Q: What does r²SCAN+rVV10 give for β-Be(OH)2?
A: The ΔH_f is -1.9 eV atom⁻¹.
As measured, Be(OH)2 (P212121) has a formation enthalpy of -902.5 kJ/mol (298 K).

Q: What does r2SCAN meta-GGA give for cubic Au1 Hg1 Mn2 (#225)?
A: The ΔH_f is -0.1 eV atom⁻¹.

Q: What does r2SCAN meta-GGA give for cubic K4 Se4 Zr1 (#215)?
A: The ΔH_f is -1.5 eV atom⁻¹.

Task: estimate the r²SCAN+rVV10 result for BaHg2Bi2 (R-3m).
Answer: ΔH_f -0.5 eV atom⁻¹